First-principles data

## wurtzite BP
PET-OMAD-S (machine-learned potential) results
frequency of the lowest Γ-point optical mode (negative values denote imaginary frequencies): 191.0 cm-1

## BaRhAsO6 [P312]
r2SCAN meta-GGA results
frequency of the lowest Γ-point optical mode (negative values denote imaginary frequencies): 90.90 cm-1

## mercury lead fluoride HgPbF6 [R-3, No. 148]
r2SCAN meta-GGA results
frequency of the lowest Γ-point optical mode (negative values denote imaginary frequencies): 63.93 cm-1

## mercury zinc selenide HgZn3Se4 [P-43m, No. 215], fixed HgZn3S4 cell
Stillinger-Weber (force field) results
frequency of the lowest Γ-point optical mode (negative values denote imaginary frequencies): 102.0 cm-1